Simulation summary

When platinum impurity on a silicon site at a pure-edge Lomer dislocation in Si in Fd-3m, no. 227 (Burgers vector 1/2⟨110⟩, line along ⟨110⟩, glide plane (001), core structure: 5/7 ring, one defect per 15.4 Å of line) is calculated with HSE06 on r2SCAN geometries (remark: the same calculation in r2SCAN missed its lab check; the crystal between the cell's cores is strongly sheared), the dislocation binding energy for a Fermi level 0.23 eV above the valence band maximum, positive if attractive is 1.09 eV and the dislocation binding energy for a Fermi level 0.93 eV above the valence band maximum, positive if attractive is 1.17 eV.